First-principles data

1. GaP0.75As0.25/In0.0625Al0.75Ga0.1875As0.3125P0.6875 heterostructure, coherently strained to (001)-oriented In0.1875Ga0.8125P: HSE06 + spin-orbit coupling barrier height for electrons going from GaP0.75As0.25 to In0.0625Al0.75Ga0.1875As0.3125P0.6875 -0.358 eV, barrier height for holes going from GaP0.75As0.25 to In0.0625Al0.75Ga0.1875As0.3125P0.6875 0.379 eV, theoretical band gap of GaP0.75As0.25 2.02 eV, theoretical band gap of In0.0625Al0.75Ga0.1875As0.3125P0.6875 2.04 eV
2. GaP0.8125As0.1875/GaAs heterostructure, coherently strained to (001)-oriented GaP0.8125As0.1875: HSE06 + spin-orbit coupling barrier height for electrons going from GaP0.8125As0.1875 to GaAs -0.102 eV, barrier height for holes going from GaP0.8125As0.1875 to GaAs -0.566 eV, theoretical band gap of GaP0.8125As0.1875 2.12 eV, theoretical band gap of GaAs 1.45 eV